DFT results

Formula & Symmetry & Case & Method & Remark & Result \\
\hline
Ga$_2$HgLaPd & No. 119 & - & r2SCAN meta-GGA & - & density of states within about 0.2 eV of the Fermi level 0.575 states/eV per atom \\
CuH$_3$Sr & No. 36 & at p = 10 GPa & HISS & - & calculated band gap 2.83 eV \\
PdTi$_5$ & No. 65 & under uniaxial strain of +1% in the [100] direction & MACE-MPA-0 (machine-learned potential) & - & energy relative to the unstrained cell 0.407 meV/atom; uniaxial stress, positive in tension 0.795 GPa \\
Se$_3$Te$_3$VZr$_2$ & No. 156 & - & r2SCAN+rVV10 & - & volume 26.7 Å³ per atom \\
Zn2Hg3Te5 & I-4m2 & - & SevenNet-l3i5 (machine-learned potential) & without LO-TO splitting & highest zone-center phonon 165 cm⁻¹ \\
CaZrGeO5 & C2/c & +1.6% biaxial strain in the (001) plane, other dimensions held & HSE06 hybrid DFT & - & calculated smallest direct gap 5.536 eV \\
YNbO4 & P2/c & - & SevenNet-0+D3(BJ) (machine-learned potential) & - & elastic Debye temperature 475.2 K \\
Na$_6$OTe$_2$ & No. 164 & - & GGA-PBEsol & - & formation energy -1.01 eV per atom \\